Simulation summary

formula, case, method, remark, result
"Br/Si(100)-(2×1) (two Br per dimer, one on each atom)", "one impact of a neutral 25 eV Ar atom, incident along the normal, on a line that passes 0.53 Å from Si 2.5 Å below the top and 1.39 Å from Si 3.8 Å below the top, slab at 0 K, depths below the host's highest atom, negative above it", r2SCAN molecular dynamics, "one trajectory, not a mean", distance from the projectile to the nearest atom at 37.9 fs 2.71 Å; distance from the projectile to the nearest atom at 44.1 fs 2.75 Å; distance from the projectile to the nearest atom at 64.2 fs 1.64 Å; distance from the projectile to the nearest atom at 86.2 fs 2.73 Å; distance from the projectile to the nearest atom at 239.2 fs 2.77 Å; distance from the projectile to the nearest atom at 356.8 fs 2.76 Å
clean (100) surface of tungsten, "one impact of a neutral 25 eV He atom, incident along the normal, on a line that passes 0.77 Å from W at the top and 1.23 Å from W 1.5 Å below the top, slab at 0 K, depths below the host's highest atom, negative above it", r2SCAN molecular dynamics, "one trajectory, not a mean", distance from the projectile to the nearest atom at 0.4 fs 3.51 Å; distance from the projectile to the nearest atom at 2.2 fs 2.88 Å; distance from the projectile to the nearest atom at 4.1 fs 2.26 Å; distance from the projectile to the nearest atom at 6 fs 1.66 Å; distance from the projectile to the nearest atom at 8.1 fs 1.16 Å; distance from the projectile to the nearest atom at 10.4 fs 1.33 Å
clean (111) surface of platinum, "one impact of a neutral 14.3 eV Xe atom, incident at 45° from the normal, on a line that passes 1.34 Å from Pt at the top and 1.03 Å from Pt at the top, slab at 0 K, depths below the host's highest atom, negative above it", r2SCAN molecular dynamics, "one trajectory, not a mean", distance from the projectile to the nearest atom at 89.4 fs 2.09 Å; distance from the projectile to the nearest atom at 97 fs 2.05 Å; distance from the projectile to the nearest atom at 131.4 fs 2.32 Å; distance from the projectile to the nearest atom at 173.1 fs 2.89 Å; distance from the projectile to the nearest atom at 213 fs 3.84 Å; distance from the projectile to the nearest atom at 253.1 fs 4.68 Å
(0001) graphite surface, "one impact of a neutral 14 eV Ar atom, incident at 60° from the normal, on a line that passes 1.74 Å from C at the top and 1.03 Å from C at the top, slab at 0 K, depths below the host's highest atom, negative above it", r2SCAN molecular dynamics, "one trajectory, not a mean", distance from the projectile to the nearest atom at 1.3 fs 3.48 Å; distance from the projectile to the nearest atom at 9.2 fs 3.27 Å; distance from the projectile to the nearest atom at 17.1 fs 3.04 Å; distance from the projectile to the nearest atom at 25.1 fs 2.61 Å; distance from the projectile to the nearest atom at 33.3 fs 2.27 Å; distance from the projectile to the nearest atom at 41.9 fs 2.26 Å
bare monoclinic HfO2(-111), "one impact of a neutral 50 eV Ar atom, incident along the normal, on a line that passes 0.83 Å from O 1.0 Å below the top and 1.46 Å from Hf 1.5 Å below the top, slab at 0 K, depths below the host's highest atom, negative above it", r2SCAN molecular dynamics, "one trajectory, not a mean", distance from the projectile to the nearest atom at 0.8 fs 3.58 Å; distance from the projectile to the nearest atom at 5 fs 3.10 Å; distance from the projectile to the nearest atom at 9.2 fs 2.57 Å; distance from the projectile to the nearest atom at 13.4 fs 1.99 Å; distance from the projectile to the nearest atom at 17.9 fs 1.57 Å; distance from the projectile to the nearest atom at 23.4 fs 1.67 Å
amorphous SiO2 with 1.4 free OH groups per nm², "one impact of a neutral 35 eV Ar atom, incident along the normal, aimed at a point 0.1 Å from the highest Si atom, on a line that passes 1.28 Å from O at the top and 1.96 Å from H 0.1 Å above the top, slab at 0 K, depths below the host's highest atom, negative above it", r2SCAN molecular dynamics, "one trajectory, not a mean; a learned potential made the glass", distance from the projectile to the nearest atom at 39.8 fs 2.11 Å; distance from the projectile to the nearest atom at 56.2 fs 2.73 Å; distance from the projectile to the nearest atom at 71 fs 3.47 Å; distance from the projectile to the nearest atom at 86 fs 3.65 Å